DFT results

formula, system, method, remark, result
wurtzite Al0.75Sc0.25N with Y on 8.33% of the cation sites, "(0001) film at 0% biaxial strain, one quasi-random Al32Sc12Y4N48 cell, uniform polarization reversal through the layered hexagonal structure", HSE06 on r2SCAN+rVV10 geometries, not checked against measurements, switching barrier 270.7 meV per formula unit
gas-phase negative ion formation via e⁻ + RhCl(OH) → Rh(OH)⁻ + Cl, -, ωB97M-V//ωB97X-D3(BJ), not checked against measurements; a ground state's spin is unsure; spin-contaminated, thermochemical threshold energy at 0 K 2.50 eV
gas-phase reaction Zr(SiH3)Cl3⁻ → Zr(SiH3)Cl2⁻ + Cl, -, ωB97M-V//ωB97X-D3(BJ), not checked against measurements, dissociation energy at 0 K 5.18 eV
chlorinated m-HfO2(-111) with 9.2 Cl/nm², "reaction Hf* + 4 Cl* + THF(g) → Hf vacancy + HfCl4(THF)(g) at a top Hf atom (originally bonded to 4 O and 3 Cl), 1.31 nm² cell", HSE06-D3(BJ)//r2SCAN+rVV10, not checked against measurements; includes the strain of a crowded layer; may include a rearrangement of the surface, overall reaction energy per atom removed 0.97 eV
amorphous In-Ga-Zn-O (In:Ga:Zn = 3:1:1), "In atom (bonded to 6 O at 2.15 to 2.32 Å), defect-free, quenched sample 3", r2SCAN with semicore states, "such values missed their lab check, which had only other elements; a learned potential made the glass", quadrupole coupling C_Q of ¹¹⁵In -158 MHz
bare ruthenium(0001), "bis(cyclopentadienyl)cobalt adsorbed, 1.01 nm² cell, gas at 10 Pa", transition-state theory on rev-vdW-DF2//r2SCAN+rVV10, this method missed its lab check on desorption, "log10 of the equilibrium fractional coverage by the intact molecule, ignoring reactions (250 °C) 0.0"
"MoO2I2 + SiCl3 → MoO2I + SiCl3I (abstraction, gas phase)", -, ωB97M-V//ωB97X-D3(BJ), "this method missed its lab check on activation energies; part of the path wasn't followed, so the barrier may be higher", "transition-state enthalpy at 298 K (relative to the separated reactants, doublet path) -0.6 kJ/mol"
adsorbate-free Mo(110), "reaction MoCl4* → MoCl3* + Cl* (further dissociation; following MoCl5 → MoCl4* + Cl*; the grafted Mo is bonded to four Mo of the surface), 1.12 nm² cell", r2SCAN+rVV10, not checked against measurements, "reaction energy (to the product, at the best site found) 0.23 eV"